First-principles data

Task: estimate the r2SCAN meta-GGA result for Co7Al (Fm-3m).
Answer: density of states within about 0.4 eV of the Fermi level 0.722 states/eV per atom, spin polarisation near the Fermi level -59.21 % and largest spin moment on one atom 1.911 μB

Q: What does DFT-LDA give for Sb substituting for S (site 3 of 8) in NbSn3S8 (P3m1) (1 in 24)?
A: The density of states within about 0.4 eV of the Fermi level is 0.306 states/eV per atom.